Simulation summary

1. the product complex of the gas-phase ligand exchange MoH2Cp2 + TiCl4 → MoHCp2Cl + TiHCl3, singlet: ωB97X-D3(BJ) Ti–H distance (bond formed in the reaction) 1.64 Å, MBO of the Ti–H bond that forms in the reaction 0.92